α-cristobalite SiO₂(101) surface with 4.9 single silanol groups per nm², band of the O-H stretch of hydrogen-bonded OH bonded to Hf (one mode per cell) at the reacting site after the step O-Hf(C5H5)2Cl* + H2O → O-Hf(C5H5)2(OH)* + HCl (earlier: HfCp2Cl2 binds at O-H and loses Cl as HCl), lateral cell size 1.6 nm² | r2SCAN+rVV10 (remark: the product may have lower forms) | average bond length for the stretching mode: 0.968 Å | bond-parallel Cartesian force constant k_∥ between the two bonded atoms: 47.1 eV/Å² | hydrogen-bonded H···O separation: 2.16 Å
β-Si3N4(0001) with 6.0 NH2 and 6.0 NH per nm², band of the antisymmetric N-H stretch of weakly hydrogen-bonded NH2 bonded to Si (4 modes per cell) at the reacting site before the step N-H* + HfCl4 → N-HfCl3* + HCl, 1.5 nm² cell | rev-vdW-DF2 | average bond length for the stretching mode: 1.021 Å
pristine Ru(0001) slab, band of the symmetric Ru-N stretch of N bonded to two C and two Ru (mixed with the motion of the slab's own bonds; one mode per cell) at the reacting site before the step NMe2* → MeN=CH2* + H* (earlier: NMe2 is adsorbed alone), lateral cell size 1.0 nm² | rev-vdW-DF2 | average bond length for the stretching mode: 2.142 Å